Simulation summary

| formula | space group | case | experiment | theory | remark | surface energy [J m⁻²] |
|---|---|---|---|---|---|---|
| Cu(111) slab | Fm-3m | film 16.5 angstroms in thickness | Cu (Fm-3m): mean surface energy = 1.65 J/m² | GGA-PBEsol | - | 1.58 |
| CCrMoN(11-20) slab | P3m1 | film 8.4 angstroms in thickness | - | DFT-LDA | doubtful: it includes the strain energy of another functional's geometry | 2.88 |
| yttrium aluminum oxide YAlO<sub>3</sub> | R-3c | (11-20) facet, film 5.3 angstroms in thickness | - | GGA-PBEsol | - | 1.33 |
| chalcopyrite CuInSe2 | I-42d | (110) surface, 6.1 Å film | - | MACE-MPA-0 (machine-learned potential) | - | 0.33 |
| titanium tantalum carbide TiTaC<sub>2</sub> | R-3m | (10-10) facet, film 4.5 angstroms in thickness | - | GGA-PBE | doubtful: it includes the strain energy of another functional's geometry | 4.15 |
| ZrNb3 | Cmmm | (010) surface, 9.6 Å film | - | RPBE | doubtful: it includes the strain energy of another functional's geometry | 1.74 |
| Sc<sub>2</sub>Al intermetallic | P6<sub>3</sub>/mmc | (11-20) facet, film 9.8 angstroms in thickness | - | GGA-PBE | - | 1.26 |
| hexagonal close-packed Y(10-10) slab | - | film 9.3 angstroms in thickness | - | DFT-LDA | - | 1.18 |